Computed values

[r2SCAN+D3(BJ)] monoclinic HgZn2SeTe2 [Pm], neutral zinc vacancy defect (VZn) (site 1 of 4), 24-atom host supercell: computed max. energy gap near EF = 0.832 eV, computed energy gap between occupied and unoccupied states = 0.000 eV
[HSE06] trigonal Ba3OS2 [P-3m1], neutral sulfur vacancy defect (VS), 24-atom host supercell (remark: doubtful: the moment doesn't fit the electron count, so bands are partly filled on this k-mesh): computed max. energy gap near EF = 1.789 eV, computed energy gap between occupied and unoccupied states = 0.000 eV, net spin magnetization integrated over the cell = 1.5 μB, maximum atom-resolved spin moment = 0.025 μB